First-principles data

* RhAl (space group Pm-3m), 0.2 at.% Al-rich: RPBE + transition-state theory with r²SCAN vibrations (remark: the same calculation in r2SCAN missed its lab check on diffusion in compounds; a lower path may exist) -d ln D/d(1/k_BT) at 300 °C, D being the net-transport (not tracer) diffusivity of Rh 3.16 eV, lg D of Rh at 100 °C, mass-transport diffusivity rather than tracer diffusivity, D in cm² s⁻¹ -44.9, lg D of Rh at 300 °C, mass-transport diffusivity rather than tracer diffusivity, D in cm² s⁻¹ -30.0, lg D of Rh at 400 °C, mass-transport diffusivity rather than tracer diffusivity, D in cm² s⁻¹ -25.9
* gas-phase dissociative ionization e⁻ + HfH(iPr)3 → Hf(iPr)3 + H⁺ + 2 e⁻: B2GP-PLYP-D3(BJ)//ωB97X-D3(BJ) (remark: not checked against measurements) thermodynamic threshold energy at 0 K 17.11 eV